DFT results

Q: What does DFT-r2SCAN give for Y3Ni4B4C3 (space group I4/mmm)?
A: The absorptive part ε_2 of the interband dielectric function averaged from 800 to 2500 nm is 20.

Q: What does DFT-r2SCAN give for MgNiGa2 (space group Cmcm)?
A: The mean net atomic charge of Mg from Bader analysis is 1.60 e, the mean net atomic charge of Ni from Bader analysis is -1.09 e and the mean net atomic charge of Ga from Bader analysis is -0.26 e.

Task: estimate the r²SCAN+U+rVV10 shifted to the HSE06 gap result for double perovskite cesium sodium iron chloride (space group Fm-3m).
Answer: refractive index in the long-wavelength limit 1.80, high-frequency dielectric constant ε_∞ 3.25, RI at 589 nm 1.87, Abbe no. 13, photon energy at which the direct absorption coefficient reaches 1 μm⁻¹ 3.28 eV and calculated optical absorption onset relative to E_g 0.17 eV

Q: What does DFT-HSE06 give for C4H4O2 (space group P-1)?
A: The calculated direct gap E_g^dir is 5.29 eV and the calculated energy gap including spin-orbit interaction is 5.15 eV.

Q: What does r²SCAN+rVV10 give for CsPdNpTe3 (space group P2_1/m)?
A: The magnetic moment per atom is 0.00 Bohr magnetons per atom.

Q: What does DFT-r2SCAN give for C15 UMn2?
A: The optical absorption per unit volume of a small spherical particle in water between 400 and 700 nm is 11 μm²/μm³ and the optical absorption per unit volume of a small spherical particle in water between 700 and 1350 nm is 2.6 μm²/μm³.

Task: estimate the DFT-r2SCAN result for Y6Pd2Zn (space group Immm).
Answer: magnetic moment per atom 0.00 Bohr magnetons per atom

Task: estimate the DFT-HSE06 result for Er5O4(SeO3)2Cl3 (space group C2/m) (remark: 4f levels left out).
Answer: calculated band gap E_g 5.42 eV

Q: What does DFT-r2SCAN give for SrZn2In (space group Pmma)?
A: The main component V_zz of the EFG tensor at Sr is -0.79 ×10²¹ V/m², the asymmetry parameter of the electric field gradient at Sr is 0.04, the Sr NQCC (absolute value) is 5.79 MHz, the highest nuclear quadrupole resonance frequency of strontium is 0.965 MHz, the main component V_zz of the EFG tensor at In is 2.26 ×10²¹ V/m² and the asymmetry parameter of the electric field gradient at In is 0.61.

Task: estimate the r²SCAN+rVV10 result for Cs2Tl3Cl5 (space group C2/m).
Answer: centre of gravity of the occupied Cl 3p states with respect to the top of the valence band -1.64 eV

Q: What does r²SCAN+rVV10 give for C17H14Cu2I2NP (space group P-1)?
A: The Cu–I nearest-neighbor distance is 2.56 Å.

Q: What does DFT-r2SCAN give for YIrPtGe2 (space group P4/nmm)?
A: The imaginary part of the interband dielectric function at 3 eV is 11 and the imaginary part of the interband dielectric function at 5 eV is 9.1.

Task: estimate the DFT-r2SCAN result for ZnMnAl4Se8 (space group C2).
Answer: spacing between the uppermost valence band and the next one of like spin 0.05 eV

Task: estimate the DFT-r2SCAN result for Ba2Ir2As2N (space group P-1).
Answer: second-order elastic constant C11 109 GPa, second-order elastic constant C12 57.0 GPa, second-order elastic constant C13 62.6 GPa, second-order elastic constant C22 150 GPa, second-order elastic constant C23 41.5 GPa and second-order elastic constant C33 95.8 GPa

Task: estimate the r²SCAN+rVV10 shifted to the HSE06 gap result for PbGa2Br4 (space group Cmmm).
Answer: refractive index in the long-wavelength limit 2.34, high-frequency dielectric constant ε_∞ 5.49, RI at 589 nm 2.59, long-wavelength birefringence 0.047, birefringence Δn at 589 nm 0.065 and photon energy at which the direct absorption coefficient reaches 1 μm⁻¹ 2.00 eV

Q: What does DFT-r2SCAN give for Ti4InC2As (space group P-6m2)?
A: The Ti 3d orbital occupancy per atom is 2.8, the normalized first moment of the occupied Ti 3d projected density of states about E_F is -2.38 eV, the In 5s orbital occupancy per atom is 1.2, the normalized first moment of the occupied In 5s projected density of states about E_F is -5.37 eV, the In 5p orbital occupancy per atom is 2.3 and the normalized first moment of the occupied In 5p projected density of states about E_F is -2.70 eV.

Q: What does r²SCAN+rVV10 give for LiBaCeTe3 (space group Cmcm)?
A: The volume per atom is 33.9 Å^3/atom.

Task: estimate the r²SCAN+U result for cobalt metagermanate (CoGeO3) (space group R-3).
Answer: Co 3d orbital occupancy per atom 7.2, centre of gravity of the occupied Co 3d states with respect to the top of the valence band -2.44 eV, Ge 4s orbital occupancy per atom 0.6, centre of gravity of the occupied Ge 4s states with respect to the top of the valence band -8.20 eV, Ge 4p orbital occupancy per atom 0.9 and centre of gravity of the occupied Ge 4p states with respect to the top of the valence band -5.21 eV

Task: estimate the DFT-r2SCAN result for Fe2Co5Ni (space group I4/mmm).
Answer: bare conduction-electron plasma energy E_p 6.84 eV, lowest plasmon energy 11.88 eV, Q_LSP (−ε′/ε″) at 633 nm 0.38, solar absorptivity of the opaque material 32 %, luminous transmittance of a 10 nm thick film 21 % and hyperbolic bandwidth 0.00 eV

Task: estimate the DFT-HSE06 result for Na3Cu3As2 (space group R-3m).
Answer: calculated band gap E_g 0.93 eV

Q: What does DFT-r2SCAN give for IrPtSi2 (space group Pmc21)?
A: The mean net atomic charge of Ir from Bader analysis is -1.39 e, the mean net atomic charge of Pt from Bader analysis is -1.19 e and the mean net atomic charge of Si from Bader analysis is 1.29 e.

Q: What does r²SCAN+U+rVV10 give for CsSrMn2Cl8 (space group P-3)?
A: The μ_0M_s is 0.30 T and the spin polarization at E_F is 100 %.

Task: estimate the DFT-r2SCAN result for LaFeCoSi2 (space group I-4m2).
Answer: La 5d orbital occupancy per atom 2.3, normalized first moment of the occupied La 5d projected density of states about E_F -2.81 eV, La 4f orbital occupancy per atom 0.2, normalized first moment of the occupied La 4f projected density of states about E_F -1.95 eV, Fe 3d orbital occupancy per atom 7.0 and normalized first moment of the occupied Fe 3d projected density of states about E_F -1.93 eV

Task: estimate the DFT-r2SCAN result for Y2RuZn3 (space group R-3m).
Answer: formation energy per atom -0.41 eV/atom